Simulation summary

At the r2SCAN level, Li2MgZnN2 (R3m, no. 160) shows a hole mass (harmonic mean over directions) of 0.528 m_e.
According to SOGGA, NaAuTe2 (C2/m, no. 12) (biaxial ε∥ = -1%, (001) plane) has a density of states within about 0.2 eV of the Fermi level of 0.181 states/eV per atom, a mean Fermi velocity of 8.539 10⁵ m/s, an energy relative to the unstrained cell of 1.167 meV/atom and a mean in-plane stress, positive in tension of -0.569 GPa.